Calculations on interstitial H (charge +1; 1.4 Å into the amorphous SiO2 from the interface; nearest its centre are H at 0.0 Å, O at 1.0 Å and O at 2.3 Å) in a stack of SiO2 on Si0.75Ge0.25(001) pseudomorphic to Si with PBEsol on HSE06 geometries (remark: atoms' shifts narrowly missed their lab check; one small model of the interface; the alloy is an ordered stand-in) yield a change in initial-state O 1s binding energy caused by the defect at one atom 3.1 Å from its centre of 0.88 eV, a change in initial-state Si 2p binding energy caused by the defect at one atom 3.2 Å from its centre of 0.50 eV, a change in initial-state Si 2p binding energy caused by the defect at one atom 3.3 Å from its centre of 0.51 eV, a defect-induced ΔEB(O 1s) (initial state, one atom 3.4 Å from the defect center, lower of 2 distinct values there) of 0.50 eV, a defect-induced O 1s BE shift without final-state effects (one atom 3.4 Å from the defect center, higher signed value of the 2 site types there) of 0.86 eV and a change in initial-state Si 2p binding energy caused by the defect at one atom 3.4 Å from its centre of 0.51 eV.
With r2SCAN-D4//PBE0-D3(BJ), we obtain for the gas-phase reaction In(OiPr) → In(OH) + propene (remark: not checked against measurements) an enthalpy of activation, ΔH‡, at T = 298 K for one step of 246.5 kJ mol⁻¹.